When rhombohedral ordered Sr₀.₅Ca₀.₅BiO₃ (space group R3) is calculated with PBEsol (remark: doubtful: the cell and its end members may not have kept one structure), the formation energy referenced to the R3̄ phases of SrBiO₃ and CaBiO₃ is 3.891 meV atom⁻¹.